When C3H12AlN [R3m, rhombohedral] (under 2 GPa) is calculated with rVV10 (remark: doubtful), the mean electron mass is 1.90 electron masses.

When C8H6I4 [P-1, triclinic] (under 3 GPa) is calculated with HSE06+D3(BJ) (remark: doubtful), the mean electron mass is 2.87 electron masses.

When KCrS2O8 [P-3] is calculated with HSE06 (remark: doubtful), the mean electron mass is 6.64 electron masses.

When Y3ScO6 [R3] (+1.6% uniaxial strain along [0001]) is calculated with HSE06 (remark: doubtful), the mean electron mass is 0.60 electron masses.

When KTaSe2 [P63/mmc] is calculated with HSE06, the mean electron mass is 0.62 electron masses.

We ran PBEsol on ordered LaBi2O4Br0.5Cl0.5 [I4/mmm, tetragonal] and found that its mean electron mass is 0.26 electron masses.

When wurtzite ZnSe [P63mc] (-1.5% uniaxial strain along [1-100]) is calculated with r2SCAN, the mean electron mass is 0.13 electron masses. Experimentally, unstrained ZnSe (cubic, F-43m) has an electron mass of 0.17 m_e.

When Rb3TaS4 (rubidium tantalum sulfide) [I-43m, cubic] (constrained to the Rb3TaSe4 lattice) is calculated with optB86b-vdW, the mean electron mass is 0.90 electron masses.

When a two-dimensional (2D) nanosheet of ordered As2S1.5Te1.5 (ε_biax = -3% in plane) is calculated with PBEsol, the mean electron mass is 0.24 electron masses.

We ran SOGGA11 on delafossite copper(I) gallium oxide [R-3m, rhombohedral] (shear strain of +1.12% between the [1-100] and [0001] directions) and found that its mean electron mass is 0.51 electron masses.

When Pb7SSe4Te2 [R-3m] (-0.8% uniaxial strain along [11-20]) is calculated with PBEsol (remark: doubtful: the gap is so narrow that the bands may be inverted), the mean electron mass is 0.11 electron masses.

When C6H10S2 [P2_1/c, monoclinic] (under biaxial strain of +1.5% in the (001) plane, other dimensions fixed) is calculated with r2SCAN+rVV10 (remark: doubtful), the mean electron mass is 0.87 electron masses.

We ran PBEsol on Zn3SeTe2 [Cc] and found that its mean electron mass is 0.08 electron masses.

When C8H6N2O2Se4 [P-1, triclinic] (biaxial ε_∥ = -0.8%, (100) plane) is calculated with rev-vdW-DF2 (remark: doubtful), the mean electron mass is 0.63 electron masses.

When SrPdAs2O6 [R3m] is calculated with rSCAN, the mean electron mass is 1.03 electron masses.

When ordered Hf0.5Zr0.5Mo2O8 [C2, monoclinic] (biaxial ε_∥ = +1%, (001) plane) is calculated with WC, the mean electron mass is 1.64 electron masses.

When C30H18 [P2_1/c, monoclinic] (under 2 GPa) is calculated with SCC-DFTB+LJ (tight binding) (remark: doubtful), the mean electron mass is 6.45 electron masses.

When C4H21NO6 [P2_1/m, monoclinic] (under 2 GPa) is calculated with HSE06+D3(BJ), the mean electron mass is 0.89 electron masses.

We ran BLYP on magnesium orthostannate [P-3m1, trigonal] and found that its mean electron mass is 0.33 electron masses.

When ordered Bi2S0.5Se1.5Te [R3m, rhombohedral] is calculated with vdW-DF-cx, the mean electron mass is 0.14 electron masses.

When C10H6Ga2F4N4 [C2/m, monoclinic] (+3% [001] uniaxial strain) is calculated with HSE06+D3(BJ), the mean electron mass is 3.22 electron masses.

When AgC4N3 [Ima2] (at 6 GPa) is calculated with MS1 (remark: doubtful), the mean electron mass is 2.42 electron masses.

We ran SG4 on AgZnNbO4 [I-4] and found that its mean electron mass is 0.61 electron masses.

When KLaSn2O6 [P4/mmm] (+2.4% uniaxial strain along [100]) is calculated with r2SCAN, the mean electron mass is 0.23 electron masses.